{"formula": "monoclinic Sr₂Ni₂Sn₂N", "sg": "C2/m, no. 12", "xc": "PBEsol+DMFT", "calculated band gap E_g [eV]": 0.00}
{"formula": "tetragonal TaTi₄C₅", "sg": "I4/m, no. 87", "case": "neutral point defect V_C (next to 2 Ta and 4 Ti), 30-atom host supercell, chemical potentials taken from the elemental phases", "xc": "HSE06 hybrid DFT", "remark": "doubtful: it includes the strain energy of another functional's geometry", "ΔE_f [eV]": 0.87}
{"formula": "tetragonal ordered Rb₀.₈K₀.₂F (100)", "sg": "I4/mmm, no. 139", "case": "7.9 Å thin film", "xc": "DFT (PBEsol)", "calculated band gap E_g [eV]": 4.58}
{"formula": "tetragonal TaMo (110)", "sg": "I4/mmm, no. 139", "case": "11.2 Å thin film", "xc": "DFT (PBEsol)", "work function Φ [eV]": 4.12}
{"formula": "orthorhombic Sc₄AgAl₃", "sg": "Pmmm, no. 47", "case": "neutral point defect Sc_Al (site 1 of 2), 32 atoms per supercell", "xc": "rMS-RPBEl", "density of states within about 0.4 eV of the Fermi energy [states/eV per atom]": 0.750}
{"formula": "monoclinic Ca₇CuPt₂O₁₂", "sg": "C2, no. 5", "case": "point defect N_O (site 3 of 6), 1-in-24 replacement", "xc": "r2SCAN meta-GGA", "calculated widest gap in the density of states around E_F [eV]": 1.318, "calculated highest occupied to lowest unoccupied eigenvalue gap [eV]": 0.685}
{"formula": "monoclinic ordered Mg₀.₅Zn₀.₅O", "sg": "Cm, no. 8", "case": "neutral point defect V_Mg (site 1 of 3), 36-atom host supercell, chemical potentials taken from the elemental phases", "xc": "rSCAN", "remark": "doubtful: it includes the strain energy of another functional's geometry", "ΔE_f [eV]": 9.09}
{"formula": "tetragonal Ta₂Cr", "sg": "I4/mmm, no. 139", "xc": "MACE-MPA-0 (machine-learned potential)", "formation enthalpy [eV/atom]": -0.02}
{"formula": "D03-ordered Fe₃Co", "xc": "DFT-LDA", "atomic volume [Å3/atom]": 10.6}
{"formula": "n = 2 Ruddlesden–Popper Sr₃Ti₂O₇", "xc": "r²SCAN+D3(BJ)", "calculated widest gap in the density of states around E_F [eV]": 2.345, "calculated highest occupied to lowest unoccupied eigenvalue gap [eV]": 2.345, "lab value": "band gap 3.2 eV (layered perovskite)"}
{"formula": "rhombohedral Hf₂Cr₃Mn", "sg": "R3̄m, no. 166", "case": "point defect Zr_Hf, 1-in-8 replacement", "xc": "HSE06 hybrid DFT", "density of states within about 0.4 eV of the Fermi energy [states/eV per atom]": 0.429}
{"formula": "orthorhombic AgCo₂GaF₈", "sg": "Cmmm, no. 65", "case": "point defect Zn_Ag, 1-in-4 replacement", "xc": "PBEsol+DMFT", "remark": "not the ground state", "maximum long-time d-shell magnetic moment in the paramagnetic phase [μB]": 2.954, "largest unscreened (instantaneous) d-shell local moment [μB]": 2.963}
{"formula": "monoclinic Pt₂Te₃", "sg": "C2/m, no. 12", "xc": "optB88-vdW", "density of states within about 0.4 eV of the Fermi energy [states/eV per atom]": 0.324}
{"formula": "Ag2MnSiS4", "sg": "I-42m", "xc": "DFT (PBEsol)", "formation enthalpy [eV/atom]": -0.42}
{"formula": "orthorhombic LiUFe₄P₄", "sg": "Cmmm, no. 65", "case": "point defect S_P (site 1 of 2), S doping level: 25%", "xc": "r2SCAN meta-GGA", "density of states within about 0.4 eV of the Fermi energy [states/eV per atom]": 0.696}
{"formula": "Ba2Ag2CoO2Se2", "sg": "I4/mmm", "case": "(100) surface, 4.0 Å film", "xc": "DFT-LDA", "density of states within about 0.2 eV of the Fermi energy [states/eV per atom]": 0.539, "spin polarization near the Fermi level [%]": -76.78, "maximum local spin moment [μB]": 2.281}
{"formula": "trigonal Y₅ErO₉", "sg": "P31m, no. 157", "case": "dopant pair: middle", "xc": "HSE06 hybrid DFT", "remark": "doubtful", "calculated widest gap in the density of states around E_F [eV]": 5.786, "calculated highest occupied to lowest unoccupied eigenvalue gap [eV]": 5.786}
{"formula": "BaAu3Ge", "sg": "C2/m", "case": "Ni substituting for Au (4-fold site), 1 in 18", "xc": "r2SCAN meta-GGA", "energy of substitution [eV]": 0.60}
{"formula": "MoPd5", "case": "(10-10) film, about 8 Å thick ({11-20} on the underlying hexagonal axes), with Pt for the outermost Pd", "xc": "DFT (PBEsol)", "nearest-neighbor distance averaged over all atoms [Å]": 2.673, "distance between the outermost atomic planes [Å]": 6.717, "first-neighbor distance from a substitutional site to the film's host atoms [Å]": 2.651}
{"formula": "tetragonal Sr₂PdAg", "sg": "P4/mmm, no. 123", "xc": "PET-OMAD-S (machine-learned potential)", "remark": "without LO-TO splitting", "highest Γ-point phonon frequency [cm^-1]": 151}
{"formula": "hexagonal YRhZn (101̄0)", "sg": "P6̄2m, no. 189", "case": "18.3 Å thin film", "xc": "r2SCAN meta-GGA", "surface energy γ [J m⁻²]": 1.45}
{"formula": "Zr2PdNiCu2Ga2", "sg": "P-4m2", "case": "neutral Ni-on-Ga antisite, 32-atom cell", "xc": "HSE06 hybrid DFT", "density of states within about 0.4 eV of the Fermi energy [states/eV per atom]": 0.349}
{"formula": "beta-Ti3Au", "sg": "Pm-3n", "case": "W substituting for Au, 12.5% W", "xc": "optPBE-vdW", "density of states within about 0.4 eV of the Fermi energy [states/eV per atom]": 1.290}
{"formula": "orthorhombic Sr₂GdO₄ (010)", "sg": "Pbam, no. 55", "case": "10.0 Å thin film", "xc": "HSEsol", "maximum local spin moment [μB]": 6.815}